Calculations on TlNpNbO₆ (space group P3̄1c) with r²SCAN+U yield a minimum niobium–oxygen bond distance d_min of 2.00 angstrom, a minimum neptunium–oxygen bond distance d_min of 2.07 angstrom and a minimum thallium–oxygen bond distance d_min of 2.86 angstrom.

Calculations on TaW₂ (space group I4/mmm) with r2SCAN yield a first-neighbor distance r(W–W) of 2.73 angstrom and a minimum tantalum–tungsten bond distance d_min of 2.80 angstrom.